Simulation summary

hybrid DFT (HSE06) predicts that TiWO₅ (titanium tungsten oxide) (space group C2/m) has a theoretical least direct gap of 3.54 eV.